Simulation summary

Crystal  Symmetry  Method  Remark  ΔE_mix vs. R-3m LiAlO2 and R-3m LiGaO2 [meV per atom]
monoclinic Li3Al2GaO6  C2/m, No. 12  LDA (VWN)  doubtful: it includes the strain energy of another functional's geometry  7.548